Q: What does BEEF-vdW give for arsenic substituting for sulfur (AsS) (site 8 of 8) in Hf₂ZrTiS₈ (#1) (1 out of 16)?
A: The computed HOMO-LUMO gap is 0.000 eV.

Task: estimate the HSE06+D3(BJ) result for bismuth substituting for osmium (BiOs) in osmium tetrachloride (#65) (1 out of 6).
Answer: computed HOMO-LUMO gap 0.360 eV, total magnetic moment per cell 3 μB and largest local magnetic moment (spin contribution) 1.388 μB

Task: estimate the PBEsol result for arsenic substituting for silicon (AsSi) (site 2 of 4) in Sn₂GeSi₂ (#1) (1 out of 12).
Answer: computed HOMO-LUMO gap 0.000 eV

Q: What does PBE0 give for a neutral hydrogen monovacancy (VH) in KCuH₂ (#122) (32-site supercell)?
A: The computed HOMO-LUMO gap is 1.512 eV, the total magnetic moment per cell is 1 μB and the largest local magnetic moment (spin contribution) is 0.065 μB.

Task: estimate the SCAN0 result for platinum substituting for silicon (PtSi) in silica (#122) (1 out of 16).
Answer: computed HOMO-LUMO gap 3.470 eV, total magnetic moment per cell 2 μB and largest local magnetic moment (spin contribution) 1.077 μB

Q: What does LDA give for chlorine substituting for sulfur (ClS) in chalcopyrite copper indium sulfide (#122) (1 out of 16)?
A: The computed HOMO-LUMO gap is 0.000 eV.

Task: estimate the HSE06 result for βII-lithium iron silicate.
Answer: computed HOMO-LUMO gap 3.639 eV and largest local magnetic moment (spin contribution) 3.638 μB

Task: estimate the rVV10 result for Bi2InSb3Te9 (P3m1).
Answer: computed HOMO-LUMO gap 0.094 eV